First-principles data

crystal & case & functional & remark & infrared intensity per cell for polarization perpendicular to the surface [km/mol] \\
\hline
α-cristobalite SiO$_{2}$(101) surface with 4.9 single silanol groups per nm² & band of the O-H stretch of weakly hydrogen-bonded OH bonded to Si (the higher in wavenumber of 2 such; 2 modes per cell) at the reacting site before the step O-SiMe3* + SiCl4 → O-SiCl3* + SiMe3Cl (earlier: SiMe3(NMe2) binds at O-H and loses NMe2 as HNMe2), 1.6 nm² cell & HSE06-D3(BJ) & not checked against measurements & 2.0 \\